First-principles data

With r2SCAN, we obtain for CrRu3(11-20) (P-6m2, No. 187) (5.3 Å film) a surface formation energy of 3.14 J/m^2.
Calculations on Cd3S2Se3Zn2(11-20) (R3m, No. 160) (8.2 Å film) with PBEsol+D3(BJ) (remark: doubtful: it includes the strain energy of another functional's geometry) yield a surface formation energy of 0.60 J/m^2.
With HISS, we obtain for the (110) surface of MoCo2Al (P4/mmm) (5.7 Å film) (remark: doubtful: it includes the strain energy of another functional's geometry) a surface formation energy of 3.24 J/m^2.
With PBEsol, we obtain for GeInMg2Sr(100) (I4mm, No. 107) (4.5 Å film) a surface formation energy of 0.83 J/m^2.
With PBEsol, we obtain for Bi2Fe(101) (I4/mcm, No. 140) (8.7 Å film) a surface formation energy of 0.46 J/m^2.
With HSE06, we obtain for AgAuZr6(100) (I4/mmm, No. 139) (11.2 Å film) (remark: doubtful: it includes the strain energy of another functional's geometry) a surface formation energy of 1.69 J/m^2.
Calculations on the (010) surface of Ru2Co2NiAl5 (Amm2) (6.1 Å film) with HSE06 (remark: doubtful: it includes the strain energy of another functional's geometry) yield a surface formation energy of 2.14 J/m^2.
Calculations on Al4LaSc5(101) (P4/mmm, No. 123) (13.2 Å film) with rev-vdW-DF2 (remark: doubtful: it includes the strain energy of another functional's geometry) yield a surface formation energy of 1.50 J/m^2.
With TM, we obtain for CuHfInPd(110) (F-43m, No. 216) (13.6 Å film) (remark: doubtful: it includes the strain energy of another functional's geometry) a surface formation energy of 1.92 J/m^2.
With r2SCAN, we obtain for the (11-20) surface of Y2Ga2Se (R-3m) (8.2 Å film) a surface formation energy of 1.25 J/m^2.
Calculations on CoFe3Ni(110) (P4mm, No. 99) (3.5 Å film) with EAM (force field) yield a surface formation energy of 1.73 J/m^2.
With HSE06, we obtain for MgPSn(100) (P4/nmm, No. 129) (4.4 Å film) (remark: doubtful: it includes the strain energy of another functional's geometry) a surface formation energy of 0.51 J/m^2.
Calculations on CHfNTa(11-20) (P3m1, No. 156) (7.7 Å film) with PBEsol yield a surface formation energy of 3.44 J/m^2.
Calculations on ordered ZrIn0.5Al0.5(100) (I-4m2, No. 119) (4.1 Å film) with BLYP (remark: doubtful: it includes the strain energy of another functional's geometry) yield a surface formation energy of 1.04 J/m^2.
With r2SCAN, we obtain for C2MoN2Zr3(010) (Cm, No. 8) (6.4 Å film) a surface formation energy of 2.75 J/m^2.
With r2SCAN+rVV10, we obtain for LuO4P(001) (I4_1/a, No. 88) (8.2 Å film) a surface formation energy of 1.11 J/m^2.
With HSE03, we obtain for La3ScZn4(110) (P4/mmm, No. 123) (9.8 Å film) (remark: doubtful: it includes the strain energy of another functional's geometry) a surface formation energy of 0.83 J/m^2.
With mBEEF, we obtain for Cd3MgSTe3(11-20) (P3m1, No. 156) (11.1 Å film) (remark: doubtful: it includes the strain energy of another functional's geometry) a surface formation energy of 0.16 J/m^2.
Calculations on Al2GaInN4(010) (C2/m, No. 12) (7.5 Å film) with PET-OMat-S (machine-learned potential) yield a surface formation energy of 1.95 J/m^2.
With r2SCAN, we obtain for CrRu2(100) (Pnma, No. 62) (10.3 Å film) a surface formation energy of 3.13 J/m^2.
Calculations on the (101) surface of TaMoN (P4/nmm) (11.4 Å film) with PBEsol yield a surface formation energy of 3.53 J/m^2.
Calculations on ordered Mg0.5Hg0.5S(010) (Pna2_1, No. 33) (12.2 Å film) with r2SCAN+SOC (remark: doubtful: it includes the strain energy of another functional's geometry) yield a surface formation energy of 0.40 J/m^2.
Calculations on AsPRh(100) (P2_1, No. 4) (16.2 Å film) with rev-vdW-DF2 (remark: doubtful: it includes the strain energy of another functional's geometry) yield a surface formation energy of 1.28 J/m^2.
With vdW-DF3-opt2, we obtain for the (110) surface of YPdAuIn (F-43m) (9.6 Å film) (remark: doubtful: it includes the strain energy of another functional's geometry) a surface formation energy of 1.18 J/m^2.
With r2SCAN+D3(BJ)-ATM, we obtain for CHf4N3(11-20) (P-3m1, No. 164) (7.9 Å film) a surface formation energy of 3.15 J/m^2.
With r2SCAN+D3(BJ), we obtain for Au2InPd(100) (I-4m2, No. 119) (10.3 Å film) a surface formation energy of 1.45 J/m^2.
With vdW-DF3-opt2, we obtain for AuCaZn3(110) (Cmcm, No. 63) (10.2 Å film) (remark: doubtful: it includes the strain energy of another functional's geometry) a surface formation energy of 0.88 J/m^2.
Calculations on InPY2(11-20) (R-3m, No. 166) (7.7 Å film) with HSE06 (remark: doubtful: it includes the strain energy of another functional's geometry) yield a surface formation energy of 1.18 J/m^2.
Calculations on Cu4RhZn5(101) (P4/mmm, No. 123) (8.7 Å film) with PBEsol yield a surface formation energy of 1.80 J/m^2.
With r2SCAN+SOC, we obtain for CaIn2LaPt4(11-20) (P-6m2, No. 187) (11.5 Å film) (remark: doubtful: it includes the strain energy of another functional's geometry) a surface formation energy of 1.08 J/m^2.
With r2SCAN, we obtain for F3InMn(100) (Ama2, No. 40) (8.1 Å film) (remark: not the ground state) a surface formation energy of 0.26 J/m^2.
Calculations on the (110) surface of K3In2Br5 (I4/mmm) (6.5 Å film) with r2SCAN+SOC (remark: doubtful: it includes the strain energy of another functional's geometry) yield a surface formation energy of 0.09 J/m^2.